ωB97X-D3(BJ) run on gas-phase reaction Ru(dmpd)2 + SiH(NH2)3 → RuH(dmpd) + Si(NH2)3(CH(C(CH2)(CH3))2), second reactant: a molecular model of a hydride on nitride; surface modeled: silicon nitride; dmpd: 2,4-dimethylpentadienyl finished: Ru-C distance (reacting bond in the first reactant) = 2.15 Å, Ru-C Mayer bond order (reacting bond in the first reactant) = 2.79, Hirshfeld charge on the Ru in the first reactant = 0.38 e, Si-H distance (reacting bond in the second reactant) = 1.49 Å, Si-H Mayer bond order (reacting bond in the second reactant) = 0.95, Hirshfeld charge on the Si in the second reactant = 0.42 e